DFT results

crystal, functional, remark, result
"−2.4%-strained AlN/GaN heterojunction with a 14 ML barrier, a top contact of HfN and In incorporated in channel plane 4", LDA, planes in order from the GaN, sheet carrier density 41.2 10¹²/cm²; averaged barrier height φ_avg 1.54 eV; smallest buckling amplitude among the nitride planes 0.58 Å; 2DEG depth 7.59 Å; intersubband spacing 1.11 eV
"NbN on nitride planes Al·Al·Al·Al·Al·Al·Al on GaN at +0% strain, In in channel plane 3", PBE, planes in order from the GaN, sheet carrier density 20.4 10¹²/cm²; averaged barrier height φ_avg 1.62 eV; smallest buckling amplitude among the nitride planes 0.58 Å; 2DEG depth 5.85 Å; intersubband spacing 0.947 eV
"Ti on nitride planes Al·Al·Ga·Al·Ga·Al·Al·Al on GaN at −2.4% strain, In in channel plane 2", PBE, planes in order from the GaN, sheet carrier density 12.0 10¹²/cm²; averaged barrier height φ_avg 1.37 eV; 2DEG depth 3.76 Å
"−2.4%-strained AlN/GaN heterojunction with a 14 ML barrier, a top contact of NbC and In incorporated in channel plane 4", LDA, planes in order from the GaN, sheet carrier density 25.3 10¹²/cm²; averaged barrier height φ_avg 2.25 eV; smallest buckling amplitude among the nitride planes 0.58 Å; 2DEG depth 7.75 Å; intersubband spacing 1.18 eV